{"compound": "CO adlayer on the Al/Ir-terminated IrAl(110) surface", "system": "slab area 1.02 × 10⁻¹⁴ cm² per cell", "method": "RPBE//rev-vdW-DF2", "remark": "not checked against measurements", "mean energy of adsorption per adsorbed species at 1.0 nm⁻² (more negative = stronger binding, zero = unbound) [eV]": -1.85, "mean energy of adsorption per adsorbed species at 3.9 nm⁻² (more negative = stronger binding, zero = unbound) [eV]": -1.75, "mean energy of adsorption per adsorbed species at 5.9 nm⁻² (more negative = stronger binding, zero = unbound) [eV]": -1.66, "mean energy of adsorption per adsorbed species at 7.8 nm⁻² (more negative = stronger binding, zero = unbound) [eV]": -1.47, "mean energy of adsorption per adsorbed species at 9.8 nm⁻² (more negative = stronger binding, zero = unbound) [eV]": -1.11, "mean energy of adsorption per adsorbed species at 11.7 nm⁻² (more negative = stronger binding, zero = unbound) [eV]": -0.85}
{"compound": "adlayer of PhMe on Mo(110)", "system": "slab area 1.75 × 10⁻¹⁴ cm² per cell", "method": "RPBE//rev-vdW-DF2", "remark": "not checked against measurements; a forced packing, past saturation", "mean energy of adsorption per adsorbed species at 2.9 nm⁻² (more negative = stronger binding, zero = unbound) [eV]": 0.18}